Calculated properties

## In3Ga4P6As [Cm], neutral In vacancy (site 2 of 3), 28-atom cell, from the pure elements
SevenNet-l3i5 (machine-learned potential) results
defect formation energy: 2.90 eV

## HfTa3C4 [I4/mmm], neutral C-site vacancy (V_C) (next to 1 Hf and 5 Ta), 32-atom supercell, elemental reference states
r2SCAN+SOC results
remark: doubtful: it includes the strain energy of another functional's geometry
defect formation energy: 1.02 eV

## Co9B2Si4 [I-42m], neutral Si vacancy, 30-atom cell, from the pure elements
r2SCAN+rVV10 results
remark: doubtful: it includes the strain energy of another functional's geometry
defect formation energy: 3.17 eV

## Hf2WCr3 [R-3m], neutral Cr-on-Hf antisite, 24-atom cell, from the pure elements
BEEF-vdW results
remark: doubtful: it includes the strain energy of another functional's geometry
defect formation energy: 1.76 eV

## Mg2AsPO7 [Cm], neutral O vacancy (site 5 of 5), 55-atom cell, from the pure elements
rev-vdW-DF2 results
remark: doubtful: it includes the strain energy of another functional's geometry
defect formation energy: 2.15 eV

## Sc4Au2AgGa [R-3m], neutral Ga-on-Ag antisite, 32-atom cell, from the pure elements
r2SCAN+D3(BJ)-ATM+SOC results
defect formation energy: -0.66 eV

## B2 ScPd, neutral Pd-site vacancy (V_Pd), supercell of 32 atoms, under scandium-rich conditions
PBEsol results
defect formation energy: 0.37 eV

## Mg4IrCu3 [P4/mmm], neutral Cu-site vacancy (V_Cu) (site 1 of 3), 32-atom supercell, elemental reference states
r2SCAN results
defect formation energy: 0.41 eV

## CaNi2Ga2 [I4/mmm], neutral Ni-site vacancy (V_Ni), 25-atom supercell, elemental reference states
BEEF-vdW results
remark: doubtful: it includes the strain energy of another functional's geometry
defect formation energy: 0.80 eV

## NbReS2Te2 [Imm2], neutral Te-on-S antisite (next to 1 Nb and 2 Re), 36-atom cell, from the pure elements
r2SCAN results
defect formation energy: 1.23 eV

## LaRhAsO [P4/nmm], neutral La-site vacancy (V_La), 32-atom supercell, elemental reference states
optB88-vdW results
remark: doubtful: it includes the strain energy of another functional's geometry
defect formation energy: 6.28 eV

## YFe2GeP [I4mm], neutral Ge-on-P antisite, 25-atom cell, from the pure elements
r2SCAN results
defect formation energy: 1.69 eV

## CuInGa4Se8 [P-42m], neutral H interstitial defect (H_i), 28-atom supercell, elemental reference states
LDA results
remark: doubtful: it includes the strain energy of another functional's geometry
defect formation energy: 0.82 eV

## RbGeO6I [P312], neutral Ar interstitial defect (Ar_i), 27-atom supercell, elemental reference states
PBEsol+D3(BJ) results
remark: doubtful: it includes the strain energy of another functional's geometry
defect formation energy: 0.79 eV

## LiSc2RuO6 [P21/c], neutral Ru-site vacancy (V_Ru), 40-atom supercell, elemental reference states
PBEsol results
remark: not the ground state
defect formation energy: 6.25 eV

## Cd4SSe2Te [R3m], neutral F interstitial defect (F_i), 48-atom supercell, elemental reference states
MS0 results
remark: doubtful: it includes the strain energy of another functional's geometry
defect formation energy: -1.69 eV